polar orthorhombic (Pca21) HfO2 with Zn on 9.38% of the cation sites and compensating vacancies on 4.69% of the O sites, stress-free, one quasi-random Hf29Zn3O61 cell
functional: PBEsol
mean static k value at fixed strain: 23.3
static k value along the long a-axis at fixed strain: 20.4
ε$_{b}$ at fixed strain (static): 24.7
clamped static relative permittivity along the polar axis c: 24.9